Calculated properties

r²SCAN+rVV10 gives the (-221) surface of fibrous red P (space group P-1) (ending in P (out of 6 P) over 3 P (out of 7 P), 4 P, 4 P (out of 7 P), 5 P (out of 6 P) and 8 P) a surface energy σ of 0.16 J/m².